compound	case	functional	remark	result
OH-terminated α-cristobalite SiO$_{2}$(101) (4.9 single silanols/nm²)	etch step (*O)3Si(OH) + HF(g) + H2O(g) → (*O)2SiF(OH) + *OH + H2O(g) (HF breaking the Si-O back bond, with H2O as the proton's relay), in-plane supercell area: 1.63 nm2	r2SCAN+rVV10	this method missed its lab check on barriers	activation barrier (from the adsorbed state) 1.08 eV; transition-state energy (relative to the separated reactants) -0.28 eV; reverse barrier (from the adsorbed products) 0.31 eV
ZnO(10$\bar{1}$0) (wurtzite, P6_3mc, bare surface)	ligand transfer O* + SO2Cl2 → O-SO2Cl* + Cl*, which hands Cl to a top Zn atom (originally bonded to 3 O), in-plane supercell area: 1.34 nm2	HSE06-D3(BJ)//r2SCAN+rVV10	not checked against measurements	activation barrier (from the adsorbed state) 0.49 eV; transition-state energy (relative to the separated reactants) -0.30 eV; reverse barrier 3.00 eV; overall barrier (largest rise from any state to a later one) 0.49 eV